Simulation summary

amorphous SiO2 surface with 4.1 OH nm⁻², etch step (*O)2SiF2 + HF(g) → (*O)SiF3 + *OH (HF breaking the Si-O back bond, with a neighbouring group of the surface as the proton's relay; once the site has reacted with 1 HF), at a site where one Si atom starts bonded to F at 1.57, F at 1.57, O at 1.61, O at 1.61 Å, 1.45 nm² cell | RPBE//r2SCAN+rVV10 (remark: r2SCAN+rVV10 missed its lab check on barriers; a higher saddle may lie on the way; one patch of a glass that a learned potential made; one site of one small amorphous model; the surface is metastable, as it has a lower form) | E_a from the adsorbed state: 1.97 eV | ΔE_TS (relative to the separated reactants): 1.57 eV | reverse activation energy: 1.96 eV
H-passivated Si(100)-(2×1), each dimer atom bonded to one H, reaction Si-H* + SiMe3(OMe) → Si-SiMe3* + MeOH (ligand exchange on a hydrogen-ended surface), 1.18 nm² cell | r2SCAN+rVV10 (remark: not checked against measurements) | E_a from the adsorbed state: 1.98 eV | energy of the transition state above the separated reactants: 1.64 eV | activation energy of the reverse reaction starting from the adsorbed products: 1.25 eV | overall barrier height, largest energy difference between any state and a later, higher one, counting desorption: 1.98 eV